Calculated properties

Ti3MoS2Se6 in Pmm2 | r²SCAN+D3(BJ) | heat of formation: -1.09 eV/atom